Simulation summary

When Ni2ScSi2 (No. 139) is calculated with r²SCAN (remark: not checked against measurements), the Ni p contribution to the projected density of states at the Fermi level is 2 % and the Ni d-orbital share of the PDOS at EF is 46 %.